DFT results

compound, system, method, remark, most stable defect charge state with the Fermi energy at the valence-band maximum of Al₀.₂₅Ga₀.₇₅N [e], stable charge state at the CBM of Al₀.₂₅Ga₀.₇₅N [e]
Al_Si defect near the interface of Si₃N₄ with the polar faces of Al₀.₂₅Ga₀.₇₅N, "1.7 Å on the a-Si₃N₄ side of interface 1, Al₀.₂₅Ga₀.₇₅N(0001) metal face, site bonded to 4 N atoms", TASK, one site in one model; shallow levels aren't counted, 0.00, -1